Computed values

We ran r²SCAN on HfTiO4 [P-1] (at 300 K) and found that its lattice thermal conductivity (k$_{L}$) is 5.4 W/(m·K), its isotopically pure lattice thermal conductivity is 5.4 W/(m·K), its lattice thermal conductivity at a grain size of 100 nm is 4.0 W/(m·K), its phonon thermal diffusivity is 1.9 mm²/s, its heat capacity at constant volume (C$_{v}$) is 2.83 MJ/(m³ K) and its C$_{v}$-weighted anharmonic phonon linewidth as % of frequency is 2.3.
We ran r²SCAN on Tm$_{2}$CaS$_{4}$ [Pnma] (at 600 K) and found that its a-axis phonon thermal conductivity κ$_{ph}$ is 1.6 W/(m·K), its LTC along the b-axis is 2.6 W/(m·K) and its κ$_{L}$ along c is 1.4 W/(m·K).
We ran r²SCAN on In$_{2}$MgS$_{4}$ [Fd$\bar{3}$m] (at 300 K) and found that its lattice thermal conductivity (k$_{L}$) is 6.7 W/(m·K), its isotopically pure lattice thermal conductivity is 6.7 W/(m·K), its lattice thermal conductivity at a grain size of 100 nm is 3.1 W/(m·K), its phonon thermal diffusivity is 4.0 mm²/s, its heat capacity at constant volume (C$_{v}$) is 1.68 MJ/(m³ K) and its C$_{v}$-weighted anharmonic phonon linewidth as % of frequency is 2.1.
We ran r²SCAN on tetragonal Cu$_{3}$YBa$_{2}$O$_{6}$ (at 300 K) and found that its lattice thermal conductivity (k$_{L}$) is 4.1 W/(m·K), its isotopically pure lattice thermal conductivity is 4.1 W/(m·K), its lattice thermal conductivity at a grain size of 100 nm is 3.2 W/(m·K), its phonon thermal diffusivity is 1.7 mm²/s, its heat capacity at constant volume (C$_{v}$) is 2.40 MJ/(m³ K) and its C$_{v}$-weighted anharmonic phonon linewidth as % of frequency is 3.2.